Simulation summary

Formula  Case  Method  Remark  Result
non-crystalline Al2O3 carrying 7.2 OH per nm² of surface  N atom (bonded to 2 C and W; accepting an H bond from O) of intact adsorbed W(NtBu)2(NMe2)2, at a coverage of 0.45/nm²  PBEsol ΔSCF on r2SCAN+rVV10 geometries  its lab check passed, but had no case like this; one small patch, and a learned potential made the glass; the surface is metastable, as it has a lower form; at best metastable, as a reacted form is lower  N 1s binding energy (referenced to the vacuum level of the adsorbate-free surface, calibrated to one measured line) 402.98 eV
α-cristobalite SiO2 (101) with a trimethylsiloxy grafting density of 2.4 nm⁻² and a surface OH density of 2.4 nm⁻²  N atom (in a molecule with no bond to the surface; bonded to 2 C and Hf; one of 4 alike) of intact adsorbed Hf(NEt2)4, at a coverage of 0.61/nm²  HSE06 ΔSCF on r2SCAN+rVV10 geometries  its lab check passed, but had no case like this; one of several forms of this termination  N 1s binding energy (referenced to the vacuum level of the adsorbate-free surface, calibrated to one measured line) 401.85 eV
surface-hydroxylated m-ZrO2(-111) (4.5 OH_br/nm²)  N atom (in C4H12N2Zr; bonded to 2 C and Zr, and to Zr of the surface) of the adsorbed product of the step O-H* + O-Zr(NMe2)3* → (O)2Zr(NMe2)2* + HNMe2 (earlier: Zr(NMe2)4 binds at O-H and loses NMe2 as HNMe2), at a coverage of 0.75/nm²  HSE06 ΔSCF on r2SCAN+rVV10 geometries  its lab check passed, but had no case like this; the product may have lower forms  N 1s binding energy (referenced to the vacuum level of the adsorbate-free surface, calibrated to one measured line) 402.61 eV
La2O3(0001) (hexagonal phase, clean surface)  N atom (bonded to 2 O and La of the surface) of reacted NF3 (split into NO (with O from the slab, on La and O) and 3 × F (on La)), at a coverage of 0.83/nm²  PBEsol ΔSCF on r2SCAN+rVV10 geometries  its lab check passed, but had no case like this; other products may be lower; a little less sure, as it converged slowly  N 1s binding energy (referenced to the vacuum level of the adsorbate-free surface, calibrated to one measured line) 407.17 eV
clean m-HfO2(-111)  N atom (bonded to 2 C and Zr, and to Hf of the surface; N-C 1.46 to 1.47 Å, N-Zr 2.30 Å, N-surface Hf 2.30 Å) of intact adsorbed ZrCp(NMe2)3, at a coverage of 0.76/nm²  HSE06 ΔSCF on r2SCAN+rVV10 geometries  its lab check passed, but had no case like this  N 1s binding energy (referenced to the vacuum level of the adsorbate-free surface, calibrated to one measured line) 402.97 eV
clean TiN(100) slab  surface N atom (bonded to 5 Ti, and to Ti of the adsorbate; 0.1 Å above the adsorbate-free surface's top heavy atom) beside intact adsorbed TiBr4, at a coverage of 0.86/nm²  RPBE ΔSCF on r2SCAN+rVV10 geometries  its lab check passed, but had no case like this  BE(N 1s) relative to the Fermi edge with single-line experimental calibration 397.58 eV; ΔE_B(N 1s) relative to the substrate line 0.37 eV
adsorbate-free Cu (111) facet  N atom (bonded to O and Co, and to 2 Cu of the surface) of intact adsorbed Co(CO)3(NO), at a coverage of 1.14/nm²  PBEsol ΔSCF on r2SCAN+rVV10 geometries  its lab check passed, but had no case like this  BE(N 1s) relative to the Fermi edge with single-line experimental calibration 398.74 eV
clean (100) surface of germanium with p(2×2) ordering of buckled dimers  N atom (in C8H24N4Ta; bonded to 2 C and Ta; N-C 1.45 to 1.46 Å, N-Ta 1.96 Å; one of 2 alike) of the adsorbed product of the step Ta(NMe2)5 → Ta(NMe2)4* + NMe2*, at a coverage of 0.78/nm²  HSE06 ΔSCF on r2SCAN+rVV10 geometries  its lab check passed, but had no case like this; the product may have lower forms  N 1s binding energy (referenced to the vacuum level of the adsorbate-free surface, calibrated to one measured line) 403.35 eV
Si(111):F with a single F on every topmost Si atom  N atom (bonded to 2 C, and to Si of the surface) of intact adsorbed pyridine, at a coverage of 0.87/nm²  r2SCAN ΔSCF on r2SCAN+rVV10 geometries  an idealized termination  N 1s binding energy (referenced to the vacuum level of the adsorbate-free surface, calibrated to one measured line) 407.00 eV
β-Si3N4(0001) surface with 6.0 NH2 and 6.0 NH groups per nm²  N atom (in H5N2Si; bonded to 2 H and N) of the adsorbed product of the step N-SiH2Cl* + N2H4 → N-SiH2(NHNH2)* + HCl (earlier: SiH2Cl2 binds at N-H and loses Cl as HCl), at a coverage of 0.67/nm²  r2SCAN ΔSCF on r2SCAN+rVV10 geometries  its lab check passed, but had no case like this; the product may have lower forms  N 1s binding energy (referenced to the vacuum level of the adsorbate-free surface, calibrated to one measured line) 404.16 eV; ΔE_B(N 1s) relative to the substrate line 3.74 eV; N 1s initial-state shift vs. the substrate line 2.25 eV; final-state component of the N 1s CLS (referenced to the substrate line) 1.49 eV
non-crystalline InGaZnO4 carrying 6.9 OH per nm² of surface  N atom (in C5H14NOSn; bonded to 2 C and Sn, and to Ga of the surface) of the adsorbed product of the step O-Sn(iPr)(NMe2)2* + H2O → O-Sn(iPr)(NMe2)(OH)* + HNMe2 (earlier: Sn(iPr)(NMe2)3 binds at O-H and loses NMe2 as HNMe2), at a coverage of 0.86/nm²  PBEsol ΔSCF on r2SCAN+rVV10 geometries  its lab check passed, but had no case like this; one small patch, and a learned potential made the glass; the surface is metastable, as it has a lower form; the product may have lower forms  N 1s binding energy (referenced to the vacuum level of the adsorbate-free surface, calibrated to one measured line) 403.84 eV
adsorbate-free wurtzite-type ZnO(10-10)  N atom (in C4H12NSi; bonded to 2 C and Si, and to Zn of the surface) of the adsorbed product of the step SiH2(NEt2)2 → SiH2(NEt2)* + NEt2*, at a coverage of 0.75/nm²  r2SCAN ΔSCF on r2SCAN+rVV10 geometries  its lab check passed, but had no case like this; the product may have lower forms  N 1s binding energy (referenced to the vacuum level of the adsorbate-free surface, calibrated to one measured line) 404.62 eV
clean, distorted cubic TaN(100) surface  surface N atom (bonded to 4 Ta, and to Al of the adsorbate; 0.2 Å above the adsorbate-free surface's top heavy atom) beside intact adsorbed AlMe2Cl, at a coverage of 0.65/nm²  r2SCAN ΔSCF on r2SCAN+rVV10 geometries  its lab check passed, but had no case like this; the thin slab distorts; the surface is metastable, as it has a lower form; the slab is probably too thin, so it may be 0.4 eV off  BE(N 1s) relative to the Fermi edge with single-line experimental calibration 397.78 eV; ΔE_B(N 1s) relative to the substrate line -0.65 eV; N 1s initial-state shift vs. the substrate line -0.86 eV; final-state component of the N 1s CLS (referenced to the substrate line) 0.21 eV
clean GaN(10-10) slab  surface N atom (bonded to 3 Ga, and to Si of the adsorbate; 0.1 Å above the adsorbate-free surface's top heavy atom) beside reacted SiH3(NiPr2) (split into C6H16NSi (on Ga and N) and H (on Ga)), at a coverage of 1.01/nm²  HSE06 ΔSCF on r2SCAN+rVV10 geometries  its lab check passed, but had no case like this; other products may be lower  N 1s binding energy (referenced to the vacuum level of the adsorbate-free surface, calibrated to one measured line) 402.37 eV; ΔE_B(N 1s) relative to the substrate line 0.58 eV
clean AlN(10-10) slab  surface N atom (bonded to 3 Al, and to Ti of the adsorbate; 0.1 Å above the adsorbate-free surface's top heavy atom) beside the adsorbed product of the step TiCl4 → TiCl3* + Cl*, at a coverage of 1.08/nm²  HSE06 ΔSCF on r2SCAN+rVV10 geometries  its lab check passed, but had no case like this; the product may have lower forms  N 1s binding energy (referenced to the vacuum level of the adsorbate-free surface, calibrated to one measured line) 401.51 eV; ΔE_B(N 1s) relative to the substrate line 0.39 eV
W(110), with half a layer of O in threefold hollows (2×1)  N atom (in C6H18N3Ti; bonded to 2 C and Ti, and to W of the surface) of the adsorbed product of the step Ti(NMe2)4 → Ti(NMe2)3* + NMe2*, coverage 0.88 per nm²  r2SCAN ΔSCF on r2SCAN+rVV10 geometries  its lab check passed, but had no case like this; the product may have lower forms  BE(N 1s) relative to the Fermi edge with single-line experimental calibration 398.23 eV
bare Ir(111)  N atom (in C2H6N; bonded to 2 C, and to Ir of the surface) of the adsorbed product of the step Ta(NMe2)5 → Ta(NMe2)4* + NMe2*, coverage 0.98 per nm²  r2SCAN ΔSCF on r2SCAN+rVV10 geometries  its lab check passed, but had no case like this; the product may have lower forms  BE(N 1s) relative to the Fermi edge with single-line experimental calibration 397.48 eV
clean GaAs(110) slab  N atom (in FN; bonded to F, and to As and Ga of the surface) of reacted NF3 (split into FN (on As and Ga) and 2 × F (on Ga)), at a coverage of 0.74/nm²  r2SCAN ΔSCF on r2SCAN+rVV10 geometries  its lab check passed, but had no case like this; other products may be lower; less sure, as electrons probably drifted into a level that the hole pulls down  N 1s binding energy (referenced to the vacuum level of the adsorbate-free surface, calibrated to one measured line) 404.04 eV
a-Si2N2O terminated by NH2 (1.7 nm⁻²), OH (3.4 nm⁻²) and NH (3.4 nm⁻²)  surface N atom (bonded to 2 H and Si, and to C of the adsorbate; donating an H bond to N; 0.5 Å below the adsorbate-free surface's top heavy atom) beside intact adsorbed hexafluoroacetylacetone (enol), at a coverage of 0.85/nm²  PBEsol ΔSCF on r2SCAN+rVV10 geometries  its lab check passed, but had no case like this; one small patch, and a learned potential made the glass; the surface is metastable, as it has a lower form; at best metastable, as a reacted form is lower  N 1s binding energy (referenced to the vacuum level of the adsorbate-free surface, calibrated to one measured line) 405.59 eV; ΔE_B(N 1s) relative to the substrate line 3.30 eV
clean MgO(100) slab  N atom (bonded to 2 C and Zr, and to Mg of the surface; N-C 1.46 Å, N-Zr 2.17 Å, N-surface Mg 2.29 Å; one of 2 alike) of intact adsorbed Zr(NMe2)4, at a coverage of 0.71/nm²  r2SCAN ΔSCF on r2SCAN+rVV10 geometries  its lab check passed, but had no case like this  N 1s binding energy (referenced to the vacuum level of the adsorbate-free surface, calibrated to one measured line) 402.33 eV
Si0.5Ge0.5(100), with OH on each dimer's Si and H on its Ge, on alternate sides of the row  N atom (in C8H26N4Sn; bonded to 2 C and Sn) of reacted Sn(NMe2)4 (turned into C8H26N4Sn (with H2 from the slab, on Ge)), coverage 0.82 per nm²  r2SCAN ΔSCF on r2SCAN+rVV10 geometries  its lab check passed, but had no case like this; one random arrangement of the alloy; other products may be lower  N 1s binding energy (referenced to the vacuum level of the adsorbate-free surface, calibrated to one measured line) 402.44 eV
adsorbate-free Pt (111) facet  N atom (in H3NSi3; bonded to 3 Si, and to Pt of the surface) of reacted trisilylamine (split into H3NSi3 (on Pt) and 6 × H (on Pt)), at a coverage of 0.94/nm²  RPBE ΔSCF on r2SCAN+rVV10 geometries  its lab check passed, but had no case like this; other products may be lower  BE(N 1s) relative to the Fermi edge with single-line experimental calibration 397.04 eV
monoclinic HfO2(010) between TiN(001) electrodes with 7.5 more O per nm²  N atom (bonded to 1 N at 1.40 Å and 3 Ti at 2.00 to 2.08 Å; bonded to the added N; in the electrode's outer plane) at interstitial N (in the electrode's outer plane) in a stack  PBEsol ΔSCF on r2SCAN geometries  atoms' shifts narrowly missed their lab check; one small model of the interface; includes a wider rearrangement of the stack  N 1s XPS peak position in binding energy (E_F = 0, calibrated to one measured peak) 397.57 eV; N 1s XPS chemical shift from the mean line of the electrode interior in the defect-free stack 0.28 eV; initial-state contribution to the N 1s core-level shift relative to the mean line position inside the electrode without the defect -0.06 eV; N 1s CLS, final-state part (ref. electrode interior mean, no defect) 0.34 eV
nitrided SiO2 on the 4H-SiC{0001} faces  N atom (bonded to 3 Si at 1.78 to 1.80 Å; 2.8 Å from the defect's centre; 1.0 Å into the 4H-SiC from the interface at the C face (000-1) of 4H-SiC) at interstitial H (charge -1; 0.5 Å into the amorphous SiO2 from the interface at the C face (000-1) of 4H-SiC) in a stack  PBEsol ΔSCF on HSE06 geometries  atoms' shifts narrowly missed their lab check; one small model of the interface; its carriers may lie in a trap of the stack's own; the H stays a proton, with its electrons on the stack's own atoms  binding-energy separation between the N 1s core level and the 4H-SiC VBM (calibrated with one measured line) 396.43 eV
model 3 of the SiO2/Si(001) interface  added N atom (bonded to 2 H at 1.00 to 1.01 Å and 1 Si at 1.71 Å; 0.2 Å into the amorphous SiO2 from the interface) at a Si dangling bond (backed by three Si, a centre of the Pb family) with added NH2 (charge 0; 0.1 Å into the amorphous SiO2 from the interface) in a stack  HSE06 ΔSCF  atoms' shifts narrowly missed their lab check; one small model of the interface  N 1s peak position in binding energy (zero at the Si VBM, one-point experimental calibration) 397.27 eV